| compound | system | theory | remark | result |
|---|---|---|---|---|
| Ni(CH2CHCH2)2 on nickel-terminated δ-Ni2Si(100) (axes b < a < c) with a pre-existing N(CH3)2 coverage of 2.9 per nm² | in-plane cell area 1.05 nm² | rev-vdW-DF2 | the layer rearranges into a higher form than its reference, and a lower one may exist; an adsorbed state may be short-lived | nearest surface Si distance from adsorbate Ni 2.27 Å; shortest bond between an Ni atom of the adsorbate and an Ni atom of the surface 2.49 Å; nearest surface Ni distance from adsorbate C 2.02 Å; nearest surface Ni distance from adsorbate H 1.82 Å; r(Ni–C) within the adsorbate 2.08 Å; maximum C-C bond length within the adsorbate 1.47 Å |
| Ni(Me-amd)2 adsorbed on Ni/Si-terminated NiSi(010) (axes b < a < c) | Me-amd: N,N'-dimethylacetamidinate | rev-vdW-DF2 | the surface itself rearranges; some starts fell apart, so it may be short-lived | nearest surface Si distance from adsorbate Ni 2.20 Å; shortest bond between an Ni atom of the adsorbate and an Ni atom of the surface 2.49 Å; nearest surface Si distance from adsorbate N 1.83 Å; nearest surface Ni distance from adsorbate N 2.03 Å; maximum Ni-N bond length within the adsorbate 2.21 Å; maximum C-N bond length within the adsorbate 1.48 Å |